Calculated properties

1T-hafnium(IV) sulfide
functional: GLLB-SC
calculated minimum direct band gap: 2.754 eV

C11b moly disilicide
functional: AM05
remark: doubtful: it includes the strain energy of another functional's geometry
E_f: -0.65 eV atom⁻¹
experimental value: formation enthalpy -132 kJ/mol

HfNTi (space group #31), (100) facet, 6.2 Å film
functional: PBE
density of states within about 0.2 eV of the Fermi energy: 0.989 states/eV per atom

Cd4SeTe3 (space group #6), substitutional In on the Cd site (site 2 of 4), 1 in 16
functional: PET-OMAD-S (machine-learned potential)
substitution energy E_sub: 0.42 eV